Computed values

When AgSi2 (I4/mcm) is calculated with PBEsol, the ρ_calc is 5.488 g/cc, the ⟨dNN⟩ is 2.502 Å, the length of lattice vector a is 6.002 Å, the unit-cell parameter c is 5.512 Å and the ⟨dNN⟩ (Ag site, 10-fold coordination) is 2.704 Å.
When Dion–Jacobson layered perovskite CsLaNb2O7 (-1% uniaxial strain along [100]) is calculated with RPBE, the hole effective mass (harmonic mean over directions) is 1.520 m₀.
When Ti2HfMoC4 (P2/m) (+1.2% uniaxial strain along [001]) is calculated with PET-OMat-S (machine-learned potential), the strain energy is 2.120 meV/atom and the σ (uniaxial, tension positive) is 5.209 GPa.
When P2Sc3 (P4/m, #83) (-1.5% biaxial strain in the (001) plane, other dimensions held) is calculated with PBE, the DOS within ~0.4 eV of EF is 0.828 states/eV per atom, the strain energy is 6.744 meV/atom and the mean biaxial stress (tension positive) is -3.741 GPa.
We ran PET-OMAD-S (machine-learned potential) on La2MgNi2 (P4/mbm, #127) (-1% biaxial strain in the (001) plane) and found that its strain energy is 1.567 meV/atom and its mean biaxial stress (tension positive) is -1.173 GPa.
When H8KLi3N4 (I-4, #82) is calculated with PBEsol, the heat of formation is -0.5 eV atom⁻¹.
We ran rev-vdW-DF2 on TiAlC2 (P4/mmm) and found that its DOS within ~0.2 eV of EF is 0.531 states/eV per atom, its avg. Fermi velocity vF is 4.264 10⁵ m/s, its polycrystalline shear modulus in the Voigt-Reuss-Hill approximation is 110.4 GPa, its VRH Young's modulus is 283.1 GPa, its elastic modulus C11 is 380.8 GPa and its elastic modulus C12 is 161.6 GPa.
When ordered Ta0.5Nb0.5N (Imm2, #44) is calculated with PBE, the hole effective mass (harmonic mean over directions) is 0.178 m₀, the polycrystalline shear modulus in the Voigt-Reuss-Hill approximation is 242.4 GPa, the VRH Young's modulus is 582.3 GPa, the isotropic Poisson ratio (VRH) is 0.201 and the longitudinal sound velocity vl (polycrystalline) is 7.522 km/s.